First-principles data

1. WMo3Se2S6 (space group P-6m2, No. 187), temp. 300 K: r²SCAN+rVV10 frequency at which the normalised accumulated lattice thermal conductivity reaches 50% 99 cm-1, frequency at which the normalised accumulated lattice thermal conductivity reaches 90% 149 cm-1
2. Cu3VTe2Se2 (space group Cmm2, No. 35), temp. 600 K: r2SCAN frequency at which the normalised accumulated lattice thermal conductivity reaches 50% 35 cm-1, frequency at which the normalised accumulated lattice thermal conductivity reaches 90% 67 cm-1
3. PdSe6Br2 (space group P-1, No. 2): r²SCAN+rVV10 Pd root mean square displacement (1D RMSD) at 298 K 0.133 Å, Se root mean square displacement (1D RMSD) at 298 K 0.147 Å, Br root mean square displacement (1D RMSD) at 298 K 0.158 Å
4. GeSiSe3 (space group C2/m, No. 12), temp. 300 K: r²SCAN+rVV10 frequency at which the normalised accumulated lattice thermal conductivity reaches 50% 54 cm-1, frequency at which the normalised accumulated lattice thermal conductivity reaches 90% 134 cm-1
5. NaAlH4 (sodium aluminium hydride) (space group I4_1/a, No. 88): r2SCAN convex hull distance ΔE_hull 0.0 meV/atom, cohesive energy per atom 2.54 eV/atom, density ρ 1.32 g/cm3 [experiment: density = 1.28 g/cm³ (tetragonal)]
6. strontium rhodium oxide (Sr3Rh2O6) (space group R-3c, No. 167), temp. 600 K: r2SCAN frequency at which the normalised accumulated lattice thermal conductivity reaches 50% 69 cm-1, frequency at which the normalised accumulated lattice thermal conductivity reaches 90% 208 cm-1
7. Ba4MnSb3O12 (space group Im-3m, No. 229), temp. 600 K: r²SCAN+U (remark: metallic, and in good metals electrons carry most of the heat; the lattice part leaves out scattering by electrons, so may be too high) isotopically pure lattice thermal conductivity 2.0 W m-1 K-1, isochoric volumetric heat capacity 2.77 MJ/(m³ K), cubic anharmonic force as a percentage of the harmonic force at classical thermal displacements 26
8. KLiSO4 (space group P31c): r2SCAN rms displacement of K along c at 298 K 0.131 Å, rms displacement of K perpendicular to c at 298 K 0.143 Å, rms displacement of Li along c at 298 K 0.124 Å, rms displacement of Li perpendicular to c at 298 K 0.131 Å, rms displacement of S along c at 298 K 0.100 Å, rms displacement of S perpendicular to c at 298 K 0.105 Å
9. Heusler Au2ZrIn (space group Fm-3m, No. 225): r2SCAN mean onsite force constant of the gold atoms 64 N/m, mean onsite force constant of the zirconium atoms 109 N/m, mean onsite force constant of the indium atoms 93 N/m
10. molybdenum cobalt boride (Mo2CoB2) (space group Immm, No. 71): r2SCAN direction-averaged coefficient of linear thermal expansion (CLTE) at room temperature 5.8 ×10⁻⁶ K⁻¹, linear thermal expansivity α averaged over the range 300–1000 K 7.0 ×10⁻⁶ K⁻¹, mean linear CTE at room temperature (full QHA) 6.0 ×10⁻⁶ K⁻¹, electronic thermal expansion coefficient αel 0.1 ×10⁻⁶ K⁻¹, Gruneisen constant at room temperature 1.73, isochoric temperature derivative of pressure at room temperature 5.6 MPa/K
11. barium tin oxide (Ba3Sn2O7) (space group I4/mmm, No. 139): r2SCAN main Raman peak position 550 cm-1, percentage contribution of the strongest mode to the total integrated Raman intensity 49, scattering efficiency per unit path length and solid angle of the strongest Raman peak 110 ×10⁻⁹ per cm per sr, Raman efficiency summed over all modes 230 ×10⁻⁹ per cm per sr, Tr(ε∞)/3 4.12
12. CrSeS (space group P6_3mc, No. 186), temp. 600 K: r²SCAN+rVV10 grain-interior phonon thermal conductivity parallel to a at 100 nm grain size 13 W m-1 K-1, phonon thermal conductivity in the b direction inside one 100 nm grain 13 W m-1 K-1, lattice thermal conductivity along the c axis within a single 100 nm grain 0.65 W m-1 K-1